Computed values

## 4H-SiC, defect pair of vanadium substituting for silicon and sulfur substituting for carbon, 4H polytype, charge 0, spin 3/2, on the quasi-cubic site of C and the quasi-cubic site of Si, about Cs symmetry, nucleus: S with 3 Si at 2.17 Å and 1 V at 2.30 Å, part of the defect, 2.3 Å from the atom with the most spin
PBEsol on HSE06 geometries results
³³S quadrupolar coupling constant CQ: 6.35 MHz
net unpaired spin inside the atomic Voronoi polyhedron: 0.089 electrons